First-principles data

Crystal & Case & Functional & Remark & Δ$_r$H(298 K) [eV] \\
\hline
the reaction Ru(acac)3(g) + 6 Al(CH3CH(CH2)CH3)3(g) → RuAl6(s) + Hacac(g) + 2 CH3CHCHC(CH3)O(g) + 18 CH3C(CH2)CH3(g) + 11/2 H2(g) + 2 H2O(g) & Hacac: acetylacetone (enol), acac: acetylacetonate & ωB97M(2) with measured sublimation enthalpies and rev-vdW-DF2's formation energy of the solid & the same calculation in ωB97M-V missed its lab check & 9.22 \\
reaction MoOCl4(g) + 2 SiCl4(g) + 7 H2(g) → MoSi2(s) + 12 HCl(g) + H2O(g) & - & ωB97M-V with measured sublimation enthalpies and rev-vdW-DF2's formation energy of the solid & this method missed its lab check & 3.42 \\
reaction Rh(C2H4)2(acac)(g) + 3/4 CH3OH(g) → Rh(s) + 2 C2H4(g) + 3/2 C2H2(g) + 11/4 CO(g) + 7/2 H2(g) & acac: acetylacetonate & ωB97M-V with measured sublimation enthalpies & this method missed its lab check & 5.67 \\
reaction 2 NiCp2(g) + Si2H6(g) → Ni2Si(s) + cyclo[CH(SiH3)CHCHCHCH](g) + 3 CpH(g) & - & ωB97M-V with measured sublimation enthalpies and rev-vdW-DF2's formation energy of the solid & this method missed its lab check & -3.56 \\